Calculations on a Si dangling bond (backed by three Si, a centre of the Pb family) near the interface of SiO2 on Si(001) under 1.5% biaxial compression (0.9 Å into the Si from interface 1, Fermi level at the VBM of Si, against H2 molecules) with DFT-r2SCAN (remark: one site in one model; not checked against measurements) yield a formation energy from the H-passivated site (charge 0) of 1.09 eV and a formation energy from the H-passivated site (charge -1) of 1.55 eV.